tetragonal Ba2Sb (#139)
functional: r²SCAN+rVV10
mean Bader basin volume (Ba): 34.7 Å³
mean Bader basin volume (Sb): 58.4 Å³

DyFeGe2 (P21/m)
functional: r2SCAN meta-GGA
volume: 18.1 Å³ per atom

monoclinic RhNiSr2O6 (#14)
functional: r²SCAN+U
mean Bader charge (Sr): 1.64 e
mean Bader charge (Ni): 1.41 e
mean Bader charge (Rh): 1.96 e
mean Bader charge (O): -1.11 e

trigonal PaNa2Br6 (#163)
functional: r²SCAN+rVV10
electrons per atom (filled shells, Pa 6d): 2.2
electrons per atom (filled shells, Pa 5f): 1.8
band centre from the valence band top (filled shells, Pa 5f): -1.29 eV
electrons per atom (filled shells, Br 4p): 5.4
band centre from the valence band top (filled shells, Br 4p): -3.38 eV

monoclinic Ni3TlO6 (#12)
functional: r²SCAN+U
sizes of spin moments (with spin-orbit coupling, Ni): 0.98 μB
net spin moment (with spin-orbit coupling): 3.00 μB per formula unit

Zr3SBr7 (P3m1)
functional: r²SCAN+rVV10
formation energy: -1.62 eV per atom

tetragonal Pt3PdNi4 (#123)
functional: r2SCAN meta-GGA
site moments (Pd): 0.29 μB

trigonal PdMn2Rb3Cl9 (#164)
functional: r²SCAN+U+rVV10
electron mass (in the ab plane): 0.56 m_e

Sc12Ni6P (Im-3)
functional: r2SCAN meta-GGA
volume: 18.6 Å³ per atom

tetragonal Ga4Au3CuY2 (#115)
functional: r2SCAN meta-GGA
unscreened plasma energy of free electrons: 5.63 eV
least unscreened plasma energy over polarisations: 5.25 eV
lowest plasmon: 13.63 eV
plasmonic quality −ε1/ε2 at 633 nm: 0.50
sunlight absorbed by an opaque piece: 37 %
daylight through a 10 nm film: 33 %

orthorhombic Nb2TiGe6 (#21)
functional: r2SCAN meta-GGA
states at the Fermi level: 0.23 per eV per atom

orthorhombic TiZrSi4 (#38)
functional: r2SCAN meta-GGA
colour CIELAB (L*): 77
colour CIELAB (a*): -1
colour CIELAB (b*): 1
colour CIELAB (C*): 1